When the recoil ejection of H from the surface of Si(111), with one H on each top Si atom (kick 25° from the outward normal at a random open azimuth to the H atom, which has 1 H-Si bond to the surface and is outermost, 1.15 nm² cell at 0 K) is calculated with r2SCAN molecular dynamics (remark: not checked against measurements), the outward kinetic energy left to the H once it has escaped (estimated after a recoil of 3.886 eV) is 0.12 eV, the outward kinetic energy left to the H once it has escaped (estimated after a recoil of 4.233 eV) is 0.35 eV and the outward kinetic energy left to the H once it has escaped (estimated after a recoil of 5.747 eV) is 1.55 eV.